Calculated properties

DFT-PBEsol run on OPt4S2SeTe4 in Cm (remark: doubtful: it includes the strain energy of another functional's geometry) finished: ΔH_mix relative to Pt2SSeTe2 (P3m1) and Pt2SOTe2 (P3m1) = 22.62 meV per atom